Computed values

BaCu2O2 (I4_1/amd, #141), +1.5% shear, axes [100] and [001] by r²SCAN+D3(BJ) => E_strain 0.208 meV/atom, shear component of the stress tensor 0.273 GPa